{"formula": "ZnLi2SiSe2S2", "sg": "C2", "xc": "optPBE-vdW", "volume [Å³ per atom]": 21.5}
{"formula": "TaNbMo4", "sg": "P-3m1", "xc": "PET-OMat-S (machine-learned potential)", "volume [Å³ per atom]": 16.5}
{"formula": "Ti4GaSn", "sg": "P-6m2", "case": "-1.5% biaxial strain in the (11-20) plane", "xc": "GGA-PBEsol", "volume [Å³ per atom]": 16.4}
{"formula": "NbLiS3", "sg": "R3c", "xc": "MACE-MPA-0 (machine-learned potential)", "volume [Å³ per atom]": 19.6}
{"formula": "Al2In3P3As2", "sg": "Imm2", "case": "(001) biaxial strain, ε = +1%", "xc": "WC", "volume [Å³ per atom]": 25.0}
{"formula": "V5Au", "sg": "Cmmm", "xc": "r²SCAN+SOC", "volume [Å³ per atom]": 13.8}
{"formula": "AgY3", "sg": "P4/mmm", "xc": "r2SCAN meta-GGA", "volume [Å³ per atom]": 28.8}
{"formula": "Zn3BeSTe3", "sg": "R3m", "xc": "GGA-PBEsol", "volume [Å³ per atom]": 24.2}